Simulation summary

Calculations on Mg2Ga2S2Se3 in P-3m1, #164 with SevenNet-l3i5+D3(BJ) (machine-learned potential) yield a Hill shear modulus of 21.68 GPa, a VRH Young's modulus of 55.60 GPa, an elastic modulus C11 of 87.58 GPa, an elastic modulus C12 of 37.05 GPa, an elastic modulus C13 of 18.36 GPa and an elastic modulus C33 of 67.77 GPa.
Calculations on LuSiO in R-3m (+2.25% shear strain between [11-20] and [1-100]) with B3LYP yield a theoretical band-gap energy of 1.80 eV.
With DFT-r2SCAN, we obtain for Pb3Mg2Se5 in R-3m, #166 (lattice fixed to that of Pb3Cd2Se5) a hole effective mass (harmonic mean over directions) of 0.208 m_0.
Calculations on Mg2Ni2Ga3 in C2/m, #12 with DFT-r2SCAN yield a D(E) averaged from about 0.2 eV below to about 0.2 eV above EF of 0.285 states/eV per atom.